Simulation summary

[harmonic transition-state theory on RPBE//rev-vdW-DF2] elementary step Ti(CH₃CH(CH₂)O)* ⟶ Ti* + CH₃CH(CH₂)O* on Si/Ti-terminated Ti₅Si₃(0001) (remark: the barrier may be too low, as DFT didn't follow the whole path): log10 k_fwd (s⁻¹) at 200 °C = -0.4, log10 k_fwd (s⁻¹) at 300 °C = 1.9, log10 k_fwd (s⁻¹) at 400 °C = 3.5